DFT results

Hf4FeZn3 [P4/mmm] (spins alternating (100) planes) was studied in r2SCAN, where its net moment equals 0.00 μB/atom. Rb₂MgMnF₆ [#123] (+1% (001) biaxial strain) was studied in PBEsol+U (remark: not the ground state), where its net moment equals 0.50 μB/atom. Within r2SCAN, Co₉B₂Ge₄ [#121] (uniaxially strained by +4.5% along [001], zero transverse strain) is found to have a net moment of 0.53 μB/atom. Within r2SCAN, Mn₅Pt₂PdNi₂ [#123] is found to have a net moment of 2.26 μB/atom.